First-principles data

At the LC-ωPBE + transition-state theory with a kT/h prefactor level, a Si dangling bond (backed by three Si, a centre of the Pb family) near the interface of SiO₂ on a Si(001) substrate (model #2) (1.1 Å into the Si from interface 1, total charge 0, reaction: Si• + H2 → Si-H + H) (remark: one path at one site in one model; the released atom ends up bonded, not free; the same calculation in HSE06 missed its lab check) shows a log10 of the ZPE-corrected forward rate constant in s⁻¹ at 125 °C of -1.1 and a log10 of the ZPE-corrected forward rate constant in s⁻¹ at 400 °C of 4.9.
At the r2SCAN+rVV10 level, a free-standing (100) film of 6 cation layers cut from polar orthorhombic (Pca21) Hf0.5Zr0.5O2 (polar axis c, Hf and Zr in alternate planes, with 2 × (O replaced by NH) on each face per 26 Å² cell) (remark: not checked against measurements) shows a cation Bader charge averaged over cation layer 1 (layer 1 at the positive polar face) of 2.51 e, a cation Bader charge averaged over cation layer 2 (layer 1 at the positive polar face) of 2.64 e, a cation Bader charge averaged over cation layer 3 (layer 1 at the positive polar face) of 2.67 e, a cation Bader charge averaged over cation layer 4 (layer 1 at the positive polar face) of 2.67 e, a cation Bader charge averaged over cation layer 5 (layer 1 at the positive polar face) of 2.64 e and a cation Bader charge averaged over cation layer 6 (layer 1 at the positive polar face) of 2.51 e.
According to LDA on rescaled PBEsol geometries, the (112̄8) surface of elemental ruthenium (P6₃/mmc, hexagonal) (stepped surface with (0001) terraces, unreconstructed) (remark: not checked against measurements) has an E_surf of 3.74 J/m².
According to scalar-relativistic r2SCAN, the C–O pair (neutral atoms, isolated) (state: lowest found, ratio: interaction energy / unscreened nuclear repulsion energy) (remark: not checked against measurements) has a ratio of the interatomic potential to the unscreened nuclear Coulomb repulsion at 0.25 Å of 0.269, a ratio of the interatomic potential to the unscreened nuclear Coulomb repulsion at 0.3 Å of 0.220, a ratio of the interatomic potential to the unscreened nuclear Coulomb repulsion at 0.35 Å of 0.185, a ratio of the interatomic potential to the unscreened nuclear Coulomb repulsion at 0.4 Å of 0.156, a ratio of the interatomic potential to the unscreened nuclear Coulomb repulsion at 0.45 Å of 0.126 and a ratio of the interatomic potential to the unscreened nuclear Coulomb repulsion at 0.5 Å of 0.0990.